First-principles data

[rev-vdW-DF2] AlHBr2 adsorbed on the W (110) facet (remark: some starts fell apart, so it may be short-lived): d_min(Al–W), adsorbate Al to surface W = 2.61 Å, d_min(Br–W), adsorbate Br to surface W = 2.90 Å, d_min(H–W), adsorbate H to surface W = 1.83 Å, d(Al–Br) in the adsorbate = 2.40 Å, d(Al–H) in the adsorbate = 1.78 Å